DFT results

formula, space group, theory, result
NiSi64, P-43m, r²SCAN, electron DOS effective mass 0.34 m₀; electron effective density of states (Nc) at 300 K 4.9e+18 per cm³; energy difference between the first and second conduction bands 0.24 eV; effective mass of a hole (m*_h) 0.43 m₀; valence band DOS mass 2.0 m₀; effective valence band density of states (300 K) 7.3e+19 per cm³
Cs₂LaNpSe₄, P3̄m1, r2SCAN+rVV10, electron DOS effective mass 0.73 m₀; electron effective density of states (Nc) at 300 K 1.6e+19 per cm³; separation between the lowest conduction band and the next one of the same spin 0.23 eV; energy distance to the bottom of the conduction band of opposite spin 0.15 eV; effective mass of a hole (m*_h) 0.86 m₀; valence band DOS mass 1.3 m₀
Li4GaOsO6, C2, r²SCAN, electron DOS effective mass 12 m₀; electron effective density of states (Nc) at 300 K 1.1e+21 per cm³; separation between the lowest conduction band and the next one of the same spin 0.05 eV; effective mass of a hole (m*_h) 4.8 m₀; valence band DOS mass 5.3 m₀; effective valence band density of states (300 K) 3.1e+20 per cm³
Li₂V₃SbO₈, R3̄m, r2SCAN+U, electron DOS effective mass 22 m₀; electron effective density of states (Nc) at 300 K 2.5e+21 per cm³; separation between the lowest conduction band and the next one of the same spin 0.00 eV; effective mass of a hole (m*_h) 21 m₀; valence band DOS mass 24 m₀; effective valence band density of states (300 K) 2.9e+21 per cm³
NaCuZn₂Cl₆, C2/c, r2SCAN+rVV10, electron DOS effective mass 0.42 m₀; electron effective density of states (Nc) at 300 K 6.8e+18 per cm³; energy difference between the first and second conduction bands 1.21 eV; effective mass of a hole (m*_h) 25 m₀; valence band DOS mass 15 m₀; effective valence band density of states (300 K) 1.5e+21 per cm³
BaIrO₄, P1̄, r²SCAN, electron DOS effective mass 15 m₀; electron effective density of states (Nc) at 300 K 1.4e+21 per cm³; separation between the lowest conduction band and the next one of the same spin 0.01 eV; effective mass of a hole (m*_h) 17 m₀; valence band DOS mass 15 m₀; effective valence band density of states (300 K) 1.4e+21 per cm³
BaCa₅Te₆, C2/m, r2SCAN+rVV10, electron DOS effective mass 0.96 m₀; electron effective density of states (Nc) at 300 K 2.4e+19 per cm³; energy difference between the first and second conduction bands 0.50 eV; effective mass of a hole (m*_h) 0.62 m₀; valence band DOS mass 0.93 m₀; effective valence band density of states (300 K) 2.3e+19 per cm³
AgCu(NH3)4(SCN)3, C2/m, r2SCAN+rVV10, electron DOS effective mass 16 m₀; electron effective density of states (Nc) at 300 K 1.6e+21 per cm³; separation between the lowest conduction band and the next one of the same spin 1.58 eV; effective mass of a hole (m*_h) 22 m₀; valence band DOS mass 12 m₀; effective valence band density of states (300 K) 1e+21 per cm³
NH₄Sb₄F₁₃, I4̄, r²SCAN, electron DOS effective mass 3.1 m₀; electron effective density of states (Nc) at 300 K 1.4e+20 per cm³; energy difference between the first and second conduction bands 0.40 eV; effective mass of a hole (m*_h) 6.5 m₀; valence band DOS mass 7.0 m₀; effective valence band density of states (300 K) 4.6e+20 per cm³
AgGa₅Te₈, P4̄2m, r2SCAN+rVV10, electron DOS effective mass 0.34 m₀; electron effective density of states (Nc) at 300 K 5.1e+18 per cm³; energy difference between the first and second conduction bands 0.00 eV; effective mass of a hole (m*_h) 0.75 m₀; valence band DOS mass 3.0 m₀; effective valence band density of states (300 K) 1.3e+20 per cm³
CsNaSr2Cl6, R3, r2SCAN+rVV10, electron DOS effective mass 0.45 m₀; electron effective density of states (Nc) at 300 K 7.5e+18 per cm³; energy difference between the first and second conduction bands 1.11 eV; effective mass of a hole (m*_h) 5.9 m₀; valence band DOS mass 13 m₀; effective valence band density of states (300 K) 1.1e+21 per cm³
C₆H₁₅N₃O₇, C2/c, r2SCAN+rVV10, electron DOS effective mass 20 m₀; electron effective density of states (Nc) at 300 K 2.3e+21 per cm³; energy difference between the first and second conduction bands 0.00 eV; effective mass of a hole (m*_h) 31 m₀; valence band DOS mass 22 m₀; effective valence band density of states (300 K) 2.6e+21 per cm³